Simulation summary

Crystal, Space group, Case, Method, Remark, Result
rhombohedral Cu-Sn compound Cu₆Sn, "R3̄m, No. 166", "(101̄0)-plane biaxial strain: +2.25%, cell clamped out of plane", AM05, -, calculated band gap 0.0 eV
rhombohedral Bi₂LaInO₆ (bismuth lanthanum indium oxide), "R3, No. 146", -, hybrid DFT (HSE06), -, V/N 16 Å3/atom
Mg2CdZnO4, P3m1, "+2.4% biaxial strain in the (0001) plane, other dimensions held", rSCAN, -, orientationally averaged effective hole mass (harmonic average) 1.052 m0
monoclinic C₆Cl₄S₄, "P2₁/c, No. 14", -, rVV10, -, calculated band gap 1.0 eV
Co5Pt4, I4/mmm, -, MS-B86bl, -, DOS near E_F (about ±0.2 eV) 0.821 states/eV per atom; spin polarisation in the vicinity of the Fermi level -62.01 %; highest spin magnetic moment among all atomic sites 2.074 μB
SnGe3S4, Pmmm, -, WC, -, DOS near E_F (about ±0.2 eV) 0.030 states/eV per atom
GaSbO4, C2/m, -, DFT (r2SCAN), -, distance from gallium to the closest atom in its first coordination shell 1.819 Å; maximum first-shell Ga–neighbour separation r_max 2.226 Å
orthorhombic TiFe₂Si₃ (titanium iron silicide), "Cmmm, No. 65", -, DFT (PBEsol), without LO-TO splitting, top zone-centre optical mode 454 1/cm